vapor-phase SiCl2 insertion into a bond of MoF6 producing Mo(SiCl2F)F5
functional: ωB97X-D3(BJ)
remark: a species has a lower, rearranged form
Hirshfeld charge on Mo in the product: 0.95 e
Hirshfeld charge on Si in the product: 0.32 e

an isolated pair of neutral Al and Ru atoms, lowest electronic state found, spin-unrestricted
functional: scalar-relativistic r2SCAN
remark: spin-contaminated, so the true ground state's may differ
N_α − N_β at R = 0.7 Å: 1
N_α − N_β at R = 1.8 Å: 1
N_α − N_β at R = 2 Å: 1

nitrogen substituting for oxygen in amorphous indium gallium zinc oxide (In:Ga:Zn = 1:2:1), at an O site originally bonded to Ga at 1.88 Å, Ga at 1.93 Å, Ga at 1.98 Å, Fermi level at the conduction band minimum, against ½N2 and ½O2
functional: HSE06 (relaxed in HSE06)
remark: a learned potential made the glass; not checked against measurements, and a related check on crystals missed; one site in one model
charged-state formation energy (q = +1): 5.34 eV
charged-state formation energy (q = 0): 4.68 eV

ZrF4 + HCOOH → Zr(HCOO)F3 + HF (gas-phase protonolysis)
functional: PW6B95-D3(BJ)//ωB97X-D3(BJ)
remark: the same calculation in ωB97M-V missed its lab check on transition metals' reaction enthalpies
298 K reaction enthalpy: 17.0 kJ mol⁻¹

(2×2)-O_fcc/Ir(111) at θ_O = 0.25, Hf atom (in HfI3; bonded to 3 I, and to 2 O and 2 Ir of the surface) of reacted HfI4 (split into HfI3 (on Ir and O) and I (on Ir)), coverage 0.98 per nm²
functional: PBEsol ΔSCF on r2SCAN+rVV10 geometries
remark: its lab check passed, but had no case like this; its calibration, in a metal, may not carry over; other products may be lower; less sure for a transition metal in a compound
E_B(Hf 4f7/2) (E_F = 0, calibrated to one experimental line): 15.13 eV

gas-phase ion-pair formation e⁻ + LaEtCl2 → LaEtCl⁺ + Cl⁻ + e⁻
functional: r2SCAN-D4//ωB97X-D3(BJ)
remark: not checked against measurements
thermochemical onset at 0 K: 7.02 eV

hexagonal lanthanum palladium phosphide (LaPdP) in P6_3/mmc, r2SCAN structure
functional: HSE
areal ballistic conductance for transport normal to the (0001) plane: 0.0475 ×10¹⁵ S/m²
areal ballistic conductance for transport normal to the (10-10) plane: 0.100 ×10¹⁵ S/m²
areal ballistic conductance for transport normal to the (11-20) plane: 0.0993 ×10¹⁵ S/m²
areal ballistic conductance for transport normal to the (10-11) plane: 0.0938 ×10¹⁵ S/m²

Ta(NMe2)5 adsorbed on hydroxylated monoclinic HfO2(-111), with 2.3 terminal OH and 2.3 bridging OH per nm², coverage 0.76 per nm², reacted: TaC10H31N5 (with H from the surface, on Hf and O)
functional: ωB97M-V//r2SCAN+rVV10
remark: not checked against measurements; other products may be lower
reactive adsorption energy relative to the gas-phase molecule (negative = exothermic): -2.46 eV

Sn in place of one Al atom 2.8 Å below the Al-terminated RuAl(100) surface
functional: BEEF-vdW on rescaled rev-vdW-DF2 geometries
remark: the same calculation in rev-vdW-DF2 missed its lab check on pure metals
E_sub (Sn replacing Al, solid α-Sn and solid Al references): 1.47 eV
energy of segregation from the corresponding site 5.8 Å deep to this site (negative if favorable): 0.07 eV

amorphous Si2N2O, reaction Si-O + NH3 → Si-NH2 + H-O of one molecule with one Si-O bond, at one 1.61 Å bond picked as typical, with the attacked Si bonded to 3 O and 1 N, and the leaving O to 2 Si at an angle of 122° to the bond, in the product
functional: r2SCAN+rVV10
remark: a learned potential made the glass; other bonds change too; the attacked bond doesn't fully break
Bader charge on the attacked Si atom: 3.19 e
AIM charge on the departing oxygen atom: -1.54 e
Bader charge on the N atom of the molecule: -1.65 e
Bader charge on the transferred H atom: 0.66 e

orthorhombic YF3, point defect Sn_Y
functional: r2SCAN with HSE06 band edges
remark: the host's gap may be too narrow; this method missed its lab check
transition level ε(+1/−1) measured from the VBM: 4.97 eV
transition level ε(+1/−1) measured down from the CBM: 5.29 eV

amorphous Al2O3 with 7.2 OH groups/nm², Cl atom (bonded to W; one of 4 alike) of intact adsorbed WOCl4, coverage 0.90 per nm²
functional: r2SCAN+rVV10
remark: one small patch, and a learned potential made the glass; the surface is metastable, as it has a lower form; a bond of the surface opens
internuclear distance of the chlorine-tungsten bond: 2.33 angstrom
height along the surface normal, measured from the adsorbate-free slab's topmost heavy atom: 0.6 angstrom

Ni(acac)2(ad) → Ni(acac)(ad) + acac(ad) on the (111) face of nickel, acac: acetylacetonate
functional: optB88-vdW//rev-vdW-DF2
remark: this method puts whole depositions too far uphill
energy change of the surface reaction, each species adsorbed on its own: 0.26 eV

AlCl3 on clean Cu(110), coverage 0.93 per nm², intact
functional: vdW-DF2
shortest Al-Cu bond length between adsorbate and surface: 2.44 angstrom

a shorted capacitor of wurtzite Al0.67Sc0.33N (0001) between N-ended VN(111) electrodes, 8 cation planes thick, ordered alloy with zigzag chains of the rarer cation, rock-salt VN strained to fit the film, abrupt single-domain model, planes counted from the interface that the polarization points away from
functional: r2SCAN+rVV10
remark: not checked against measurements; an electrode reconstructed
g(E_F) for cation layer 7: 0.0020 per eV per cation
g(E_F) for cation layer 8: 0.0080 per eV per cation

HCl on clean hexagonal La2O3(0001), coverage 0.83 per nm², intact
functional: RPA+rSE@PBEsol//r2SCAN+rVV10
remark: not checked against measurements; at best metastable, as a reacted form is lower in r2SCAN+rVV10
E_ad (negative values indicate attraction to the surface): -0.26 eV

W(110)–amorphous HfO2–W(110) junction with O added at an areal density of 6.2 nm⁻², mean line of the regular O atoms 3 to 5.5 Å from the metal in the amorphous HfO2 in a stack
functional: PBEsol ΔSCF on r2SCAN geometries
remark: one small model of the interface; the stack has a lower, rebuilt form; the oxide's binding energies are probably too high
E_B(O 1s) relative to E_F, calibrated to one measured peak: 531.28 eV

amorphous InGaZnO4 (cooled at 270 K/ps), Ga atom (bonded to 5 O; 3.22 Å from the defect) at interstitial H (charge -1; as a hydroxyl; nearest metals Ga at 2.4 Å, In at 2.6 Å, In at 2.6 Å, Zn at 3.0 Å and Ga at 3.2 Å)
functional: HSE06 on r2SCAN geometries
remark: such values missed their lab check; a learned potential made the glass; it may ionize in a larger cell; metals trap two of the electrons, and in HSE06 such forms are almost never as stable as charge +1; includes a lasting rearrangement of the glass
C_Q(⁷¹Ga): -14.7 MHz

gas-phase reaction SiMe3(NC4H8) + HF → SiMe2F(NC4H8) + CH4, NC4H8: pyrrolidino
functional: ωB97M(2)//PBE0-D3(BJ)
ΔH_298K for the reaction: -162.1 kJ mol⁻¹

Si-alloyed polar Pca2₁ ZrO2 with Si on 6.25% of cation sites, (111) film at +1% biaxial strain, one quasi-random Zr30Si2O64 cell, uniform polarization reversal through the tetragonal structure
functional: r2SCAN+rVV10
remark: this method missed its lab check; the polar phase is strongly distorted; real films switch at far lower fields
intrinsic switching field from the maximum slope of the energy path, forward: 13.3 MV/cm
intrinsic switching field from the maximum slope of the energy path, backward: 26.7 MV/cm

Ta_W-V_Se defect pair in a free-standing 2H-WSe2 monolayer
functional: dielectric-dependent range-separated hybrid r2SCAN
remark: a charge is only barely stable
equilibrium charge state at midgap: -1 e
highest stable charge state: 1 e
most negative stable charge state: -1 e

hydroxylated MgO(111) substrate with 13.1 × 10¹⁴ bridging OH groups/cm², surface Mg atom (bonded to 5 O, and to O of the adsorbate; 1.1 Å below the adsorbate-free surface's top heavy atom; one of 3 alike) beside the adsorbed product of the step OH* + CF3COOH → O2CCF3* + H2O, coverage 1.09 per nm²
functional: r2SCAN ΔSCF on r2SCAN+rVV10 geometries
remark: its lab check passed, but had no case like this; its calibration, in a metal, may not carry over; the product may have lower forms
magnesium 2p3/2 ionisation energy referred to the adsorbate-free surface's vacuum level after calibration against a single measured line: 51.93 eV

clean Co(0001), Si atom (in ClSi; bonded to Cl, and to 3 Co of the surface) of reacted Si2Cl6 (split into Cl3Si2 (on Co) and 3 × Cl (on Co)), coverage 1.19 per nm²
functional: r2SCAN on r2SCAN+rVV10 geometries
remark: other products may be lower
ground-state QTAIM charge of Si: 1.06 e
Bader charge of Si with the core hole (hole charge included): 0.19 e
increase in the adsorbate's Bader electron population with the core hole (an overestimate of the charge transfer): 1.51

SiH3SiH2(ads) → SiH3(ads) + SiH2(ads) on Mo(321)
functional: harmonic transition-state theory on r2SCAN+rVV10//rev-vdW-DF2
remark: the same calculation in rev-vdW-DF2 missed its lab check on barriers; an adsorbate has partly split; the barrier may be far too high, as the path may not begin at the reactant's lowest pose
log10 of the forward rate constant in s⁻¹ at 200 °C: 3.7
log10 of the forward rate constant in s⁻¹ at 300 °C: 5.3
log10 of the forward rate constant in s⁻¹ at 400 °C: 6.4